Simulation summary

According to HSE06, orthorhombic yttrium monocarbide (No. 63) has a density of states within about 0.2 eV of the Fermi level of 0.330 states/eV per atom and a mean Fermi velocity of 5.960 10⁵ m/s.

At the HISS level, WPd3 (I4/mmm) (+2% uniaxial strain along [110], other dimensions held) shows a density of states within about 0.2 eV of the Fermi level of 0.451 states/eV per atom, a mean Fermi velocity of 5.798 10⁵ m/s, an energy relative to the unstrained cell of 7.238 meV/atom and a uniaxial stress, positive in tension of 7.668 GPa.

According to HSE06, GeSb (Fm-3m) (on the lattice of AuSb) has a density of states within about 0.2 eV of the Fermi level of 0.427 states/eV per atom.

According to r2SCAN-L, tetragonal AlRhRuNb (No. 119) has a density of states within about 0.2 eV of the Fermi level of 0.394 states/eV per atom and a mean Fermi velocity of 4.951 10⁵ m/s.

At the WC level, monoclinic CdMg2 (No. 15) shows a density of states within about 0.2 eV of the Fermi level of 0.317 states/eV per atom.

According to HSE06, tetragonal In2Sn3AgAu2 (No. 115) has a density of states within about 0.2 eV of the Fermi level of 0.366 states/eV per atom.

At the TM level, FeB-type manganese monoboride (No. 62) (-1% equibiaxial strain in (100)) shows a density of states within about 0.2 eV of the Fermi level of 0.448 states/eV per atom, a spin polarisation near the Fermi level of 32.56 % and a largest spin moment on one atom of 2.000 μB.

At the PBEsol level, GaZn5 (P-3m1) shows a density of states within about 0.2 eV of the Fermi level of 0.263 states/eV per atom, a Drude plasma energy (mean over directions) of 10.92 eV, a Drude plasma energy (in the basal plane) of 11.42 eV, a Drude plasma energy (along c) of 9.843 eV, a resistivity times mean free path, ρλ (mean over directions) of 6.330 10⁻¹⁶ Ω m² and a resistivity times mean free path, ρλ (in the basal plane) of 5.870 10⁻¹⁶ Ω m².

At the HSE06 level, CdZn4O2Te3 (R3m) shows a density of states within about 0.2 eV of the Fermi level of 0.057 states/eV per atom.

According to rev-vdW-DF2, tetragonal PdRh2Ru (No. 123) has a density of states within about 0.2 eV of the Fermi level of 1.163 states/eV per atom and a mean Fermi velocity of 4.363 10⁵ m/s.

At the OFR2 level, tetragonal Al7AgCa2 (No. 115) (lattice parameters set to La2AgAl7 values) shows a density of states within about 0.2 eV of the Fermi level of 0.255 states/eV per atom.

According to PBEsol, tetragonal AlMoNbW (No. 99) (lattice parameters set to TiNbMoAl values) has a density of states within about 0.2 eV of the Fermi level of 0.947 states/eV per atom, a mean Fermi velocity of 2.861 10⁵ m/s, a Drude plasma energy (mean over directions) of 4.125 eV, a Drude plasma energy (in the basal plane) of 4.208 eV, a resistivity times mean free path, ρλ (mean over directions) of 10.45 10⁻¹⁶ Ω m² and a resistivity times mean free path, ρλ (in the basal plane) of 10.25 10⁻¹⁶ Ω m².

At the r²SCAN level, monoclinic Au2BaAs2 (No. 11) shows a density of states within about 0.2 eV of the Fermi level of 0.385 states/eV per atom, a shear modulus (Hill average) of 25.19 GPa, a Young's modulus (Hill average) of 68.07 GPa, a Poisson's ratio (Hill average) of 0.351, a longitudinal speed of sound in a polycrystal of 3.358 km/s and a transverse speed of sound in a polycrystal of 1.607 km/s.

At the mBEEF level, orthorhombic CoMn (No. 51) (+0.5% equibiaxial strain in (001)) shows a density of states within about 0.2 eV of the Fermi level of 0.782 states/eV per atom, a mean Fermi velocity of 3.302 10⁵ m/s, an energy relative to the unstrained cell of 0.817 meV/atom and a mean in-plane stress, positive in tension of 2.969 GPa.

According to r²SCAN, cubic Pt3Mo (No. 221) (lattice parameters set to CrPt3 values) has a density of states within about 0.2 eV of the Fermi level of 0.696 states/eV per atom, a mean Fermi velocity of 4.141 10⁵ m/s, a spin polarisation near the Fermi level of 62.98 % and a largest spin moment on one atom of 1.607 μB.

At the vdW-DF level, tetragonal AgPdZr (No. 129) shows a density of states within about 0.2 eV of the Fermi level of 0.609 states/eV per atom.